Computed values

We ran SevenNet-0 (machine-learned potential) on In2Ni3PdZr2 (No. 115) (remark: doubtful: it relaxed to a cell whose proportions differ from the given one's by over 8%) and found that its wavenumber of the lowest-lying optical phonon at the Brillouin zone centre (negative if imaginary) is -32.01 cm⁻¹. We ran HSE06 on Ta2Ba3NaO9 (No. 164) (+1.8% shear strain between [1-100] and [11-20]) and found that its calculated band gap is 0.00 eV. When Pb4SSe2Te (No. 121) is calculated with PBEsol, the E_f is -0.23 eV/atom. We ran SevenNet-l3i5 (machine-learned potential) on Fe3Pt8 (C2/m) and found that its bulk elastic modulus is 213 GPa. We ran PET-OMat-S (machine-learned potential) on SnPdMgLi (No. 93) and found that its E_f is -0.52 eV/atom. We ran r2SCAN on BaPbHgO2Cl2 (Cm) (on the lattice of BaPbHgO2Br2) and found that its me* is 0.89 mₑ. When WNbNaO6 (No. 113) (+1% biaxial strain in the (001) plane, other dimensions held) is calculated with HSE06, the calculated band gap is 3.89 eV. When Na2RbP (No. 160) is calculated with HSE06, the calculated band gap is 0.51 eV. Experimentally, AgInS2 (phase not stated) has a band gap of 1.95 eV. When AgInS2 (R-3m) is calculated with HISS+SOC, the calculated band gap is 1.31 eV. When InAuPd2 (No. 123) is calculated with PBEsol+DMFT, the largest paramagnetic-state d-shell local moment at long times is 0.003 Bohr magnetons, the largest instantaneous d-electron local moment is 0.666 Bohr magnetons and the effective mass enhancement is 1.015. When GaAlFe6B (No. 174) (spins ferromagnetic) is calculated with MS-PBEl, the calculated band gap is 0.00 eV. We ran PBEsol on Ti5MoRu4 (P4/mmm) and found that its E_f is -0.62 eV/atom. We ran vdW-DF-cx on Al3MnNi2Y3 (No. 189) and found that its magnetic moment per atom is 0.33 μB/atom. We ran PBE0 on Mg2CuScSe4 (I-4) (at 6 GPa) and found that its calculated band gap is 3.95 eV. When Co2U (No. 227) is calculated with r2SCAN, the magnetic moment per atom is 0.27 μB/atom. We ran N12-SX on Sr2FeTaO6 (P4/mmm) (+3% biaxial strain in the (001) plane) and found that its maximum local spin moment is 4.145 Bohr magnetons. We ran MACE-MPA-0 (machine-learned potential) on AgZn5 (Cmmm) (-2.25% uniaxial strain along [010], other dimensions held) and found that its ΔE vs. the undeformed cell is 2.476 meV/atom and its uniaxial stress (tension positive) is -2.350 GPa. We ran r²SCAN+SOC on BiCsSSe (No. 160) (+0.8% biaxial strain in the (0001) plane) and found that its volume per atom is 33.0 Å^3/atom. We ran LAK on Ag2Mg2SrBa (No. 63) and found that its density of states within about 0.4 eV of the Fermi energy is 0.635 states/eV per atom. We ran HSE06 on Hf3Ta4TiSi4 (Amm2) (+2% biaxial strain in the (001) plane, other dimensions held) and found that its calculated band gap is 0.00 eV. We ran r2SCAN on Co3MnHf2 (No. 166) (-1.5% biaxial strain in the (0001) plane) (remark: doubtful) and found that its volume per atom is 13.8 Å^3/atom. When C5OsSe5 (C2/c) is calculated with HSE06, the me* is 1.73 mₑ. When AgRh2Ge (No. 221) is calculated with BLYP, the E_f is -0.08 eV/atom. When CdCu7 (No. 225) (at 20 GPa) is calculated with PBEsol, the volume per atom is 11.2 Å^3/atom. We ran RPA@r²SCAN on NiCoZr2Si2 (No. 166) and found that its E_f is -0.24 eV/atom. We ran MS2 on NiAs-type scandium monotelluride (+1.5% shear strain between [1-100] and [11-20]) (remark: doubtful) and found that its average Fermi velocity is 3.120 10⁵ m/s. When Cu2PdTe6 (No. 162) is calculated with r2SCAN, the volume per atom is 24.1 Å^3/atom. When SnAgAu2 (No. 160) (on the lattice of Au2CuSn) is calculated with HSE12+SOC, the calculated band gap is 0.00 eV. When C6H2B2Cl2O4 (No. 2) is calculated with LDA (remark: doubtful), the hole conductivity effective mass (directional harmonic mean) is 1.670 mₑ. When TiRhPdGa (F-43m) is calculated with PBEsol (remark: without LO-TO splitting), the ω_max(Γ) is 219 cm⁻¹. We ran r2SCAN on CuCo4Se8 (No. 216) (-1.2% uniaxial strain along [001]) and found that its density of states within about 0.4 eV of the Fermi energy is 0.503 states/eV per atom, its ΔE vs. the undeformed cell is 0.540 meV/atom and its uniaxial stress (tension positive) is -0.800 GPa. When Cd3ZnSeTe3 (No. 160) is calculated with PBEsol, the E_f is -0.38 eV/atom.